First-principles data

Formula & Space group & Case & Theory & Remark & Result \\
\hline
trigonal SrSn2 & P-3m1, #164 & - & SG4 & - & density of states within about 0.2 eV of the Fermi level 0.146 states/eV per atom; Drude plasma energy (mean over directions) 2.050 eV; Drude plasma energy (in the basal plane) 2.284 eV; Drude plasma energy (along c) 1.473 eV; resistivity times mean free path, ρλ (mean over directions) 66.13 10⁻¹⁶ Ω m²; resistivity times mean free path, ρλ (in the basal plane) 54.90 10⁻¹⁶ Ω m² \\
tetragonal SrAgGe3 & I4mm, #107 & - & SOGGA & - & density of states within about 0.2 eV of the Fermi level 0.270 states/eV per atom \\
orthorhombic Ru2CuAl3 & Amm2, #38 & - & BLYP & - & density of states within about 0.2 eV of the Fermi level 0.446 states/eV per atom \\
orthorhombic Pd2B & Pnnm, #58 & under biaxial strain of -1.2% in the (100) plane & SCAN & - & density of states within about 0.2 eV of the Fermi level 0.255 states/eV per atom \\
tetragonal Y2PdAg & P4/mmm, #123 & under biaxial strain of +2% in the (110) plane & DFT-HSE06 & - & density of states within about 0.2 eV of the Fermi level 0.575 states/eV per atom; mean in-plane stress, positive in tension 2.282 GPa \\
monoclinic HgSnSTe & C2/m, #12 & using the PbSnSTe cell parameters & HISS & - & density of states within about 0.2 eV of the Fermi level 0.333 states/eV per atom \\
cubic VRu2Mg & Fm-3m, #225 & at p = 10 GPa & HISS+SOC & - & density of states within about 0.2 eV of the Fermi level 0.596 states/eV per atom; mean Fermi velocity 4.615 10⁵ m/s \\
tetragonal PtNi4 & I4/m, #87 & under uniaxial strain of -1.5% in the [110] direction & DFT-r2SCAN & - & density of states within about 0.2 eV of the Fermi level 1.152 states/eV per atom; spin polarisation near the Fermi level -73.72 %; largest spin moment on one atom 0.833 μB; energy relative to the unstrained cell 1.804 meV/atom; uniaxial stress, positive in tension -3.377 GPa \\
trigonal TiMoS3Se & P3m1, #156 & uniaxially strained by +2.25% along [11-20], zero transverse strain & GFN1-xTB (tight binding) & doubtful: it relaxed to a cell whose proportions differ from the given one's by over 8% & density of states within about 0.2 eV of the Fermi level 0.693 states/eV per atom; energy relative to the unstrained cell 3.662 meV/atom; uniaxial stress, positive in tension 2.783 GPa \\
Ba2Pd & I4/mmm & on the lattice of Sr2Pd & DFT-r2SCAN & - & density of states within about 0.2 eV of the Fermi level 0.822 states/eV per atom; mean Fermi velocity 3.443 10⁵ m/s \\
cubic LaYGaZn & F-43m, #216 & - & DFT-r2SCAN & - & density of states within about 0.2 eV of the Fermi level 0.757 states/eV per atom; mean Fermi velocity 3.317 10⁵ m/s; Drude plasma energy (mean over directions) 3.484 eV; resistivity times mean free path, ρλ (mean over directions) 18.44 10⁻¹⁶ Ω m² \\
tetragonal BiIn & P4/mmm, #123 & - & DFT-r2SCAN & - & density of states within about 0.2 eV of the Fermi level 0.536 states/eV per atom; mean Fermi velocity 9.843 10⁵ m/s \\
cubic Ir2CuAl & Fm-3m, #225 & - & DFT-PBEsol & - & density of states within about 0.2 eV of the Fermi level 0.962 states/eV per atom; mean Fermi velocity 3.763 10⁵ m/s \\
tetragonal BaLaCoO4 & I4mm, #107 & - & optB88-vdW & - & density of states within about 0.2 eV of the Fermi level 0.405 states/eV per atom; spin polarisation near the Fermi level -71.56 %; largest spin moment on one atom 1.884 μB \\
rhombohedral VRuCoSi3 & R3m, #160 & (0001) in-plane biaxial strain of +2%, no out-of-plane cell relaxation & DFT-PBEsol & - & density of states within about 0.2 eV of the Fermi level 0.841 states/eV per atom; energy relative to the unstrained cell 14.22 meV/atom; mean in-plane stress, positive in tension 7.565 GPa \\
Ti2ZnSn & I-4m2 & - & DFT-r2SCAN & - & density of states within about 0.2 eV of the Fermi level 0.637 states/eV per atom; mean Fermi velocity 2.167 10⁵ m/s; Drude plasma energy (mean over directions) 2.214 eV; Drude plasma energy (in the basal plane) 2.150 eV; Drude plasma energy (along c) 2.337 eV; resistivity times mean free path, ρλ (mean over directions) 25.66 10⁻¹⁶ Ω m² \\
monoclinic Nb3Si5As & C2, #5 & - & MS1 & - & density of states within about 0.2 eV of the Fermi level 0.300 states/eV per atom \\
Ti4Fe & I4/m & +1.6% biaxial strain in the (001) plane & DFT-HSE06 & - & density of states within about 0.2 eV of the Fermi level 0.856 states/eV per atom; energy relative to the unstrained cell 7.590 meV/atom; mean in-plane stress, positive in tension 4.817 GPa \\
tetragonal CaAg2Ga4 & I4/mmm, #139 & - & DFT (LDA) & - & density of states within about 0.2 eV of the Fermi level 0.432 states/eV per atom \\
tetragonal AgCu2SbTe4 & I-42m, #121 & at p = 4 GPa & DFT-r2SCAN & - & density of states within about 0.2 eV of the Fermi level 0.123 states/eV per atom \\
rock-salt HfN & Fm-3m & +5.4% shear strain between [001] and [110] & DFT-PBEsol & - & density of states within about 0.2 eV of the Fermi level 0.286 states/eV per atom; mean Fermi velocity 11.11 10⁵ m/s; energy relative to the unstrained cell 13.22 meV/atom; shear stress 6.909 GPa \\
trigonal LaZnAs & P3m1, #156 & using the LaAuAs cell parameters & DFT-r2SCAN & - & density of states within about 0.2 eV of the Fermi level 0.114 states/eV per atom \\
orthorhombic TiPd martensite & - & +2.25% [001]/[100] shear strain & DFT-PBEsol & - & density of states within about 0.2 eV of the Fermi level 1.174 states/eV per atom; mean Fermi velocity 2.964 10⁵ m/s; energy relative to the unstrained cell 0.792 meV/atom; shear stress 0.832 GPa \\
orthorhombic SrMgIn4Pd2 & Immm, #71 & - & r2SCAN+SOC & - & density of states within about 0.2 eV of the Fermi level 0.375 states/eV per atom \\
tetragonal ordered Hf0.5Zr0.5N & P4/mmm, #123 & - & vdW-DF3-opt1 & - & density of states within about 0.2 eV of the Fermi level 0.311 states/eV per atom; mean Fermi velocity 10.01 10⁵ m/s; energy relative to the P63/mmc structure 43.46 meV/atom \\
tetragonal MgCuZn2 & P4/mmm, #123 & - & HSE03 & - & density of states within about 0.2 eV of the Fermi level 0.217 states/eV per atom; mean Fermi velocity 11.38 10⁵ m/s \\
rhombohedral SrSi & R-3m, #166 & - & DFT-r2SCAN & - & density of states within about 0.2 eV of the Fermi level 0.588 states/eV per atom; mean Fermi velocity 5.097 10⁵ m/s; Drude plasma energy (mean over directions) 4.186 eV; Drude plasma energy (in the basal plane) 5.025 eV; resistivity times mean free path, ρλ (mean over directions) 17.59 10⁻¹⁶ Ω m²; resistivity times mean free path, ρλ (in the basal plane) 12.29 10⁻¹⁶ Ω m² \\
cubic WMnNiAl & F-43m, #216 & - & DFT-HSE06 & - & density of states within about 0.2 eV of the Fermi level 0.628 states/eV per atom; mean Fermi velocity 4.185 10⁵ m/s; shear modulus (Hill average) 55.82 GPa; Young's modulus (Hill average) 155.5 GPa; elastic constant C11 255.8 GPa; elastic constant C12 235.1 GPa \\
tetragonal Ag2GaSn & P4/mmm, #123 & - & DFT (LDA) & - & density of states within about 0.2 eV of the Fermi level 0.306 states/eV per atom; mean Fermi velocity 12.06 10⁵ m/s; elastic constant C11 110.6 GPa; elastic constant C12 72.90 GPa; elastic constant C13 77.93 GPa; elastic constant C33 126.9 GPa \\
TiAu4 & I4/mmm & - & optB86b-vdW & - & density of states within about 0.2 eV of the Fermi level 0.511 states/eV per atom \\
monoclinic NiTi & - & +2.4% [100]/[010] shear strain & DFT-PBEsol & doubtful: it relaxed to a cell whose proportions differ from the given one's by over 8% & density of states within about 0.2 eV of the Fermi level 0.695 states/eV per atom; mean Fermi velocity 2.061 10⁵ m/s; energy relative to the unstrained cell 2.232 meV/atom; shear stress 2.225 GPa \\
tetragonal AgGaAl5 & P4/mmm, #123 & - & WC & doubtful & density of states within about 0.2 eV of the Fermi level 0.380 states/eV per atom \\